First-principles data

r2SCAN+rVV10 with HSE06 band edges run on Cd₂HgTe₂Se (space group Cmc2₁, orthorhombic), V_Cd, in the growth regime where the defect forms most readily (remark: further charges may be stable) finished: formation energy with Fermi level in mid gap = 1.35 eV
r2SCAN+rVV10 with HSE06 band edges run on vanadia (V₂O₅) (space group C2/m, monoclinic), Hᵢ, assuming phase equilibrium with the bulk decomposition products finished: formation energy with Fermi level in mid gap = -0.36 eV
r2SCAN with HSE06 band edges run on ordered MgSn₀.₅Ge₀.₅N₂ (space group Pmn2₁, orthorhombic), Ni_Sn, assuming phase equilibrium with the bulk decomposition products finished: formation energy with Fermi level in mid gap = 3.55 eV
r2SCAN with HSE06 band edges run on AlScCO (space group P6₃mc, hexagonal), Mg_Al, in the growth regime where the defect forms most readily (remark: further charges may be stable) finished: formation energy with Fermi level in mid gap = 1.22 eV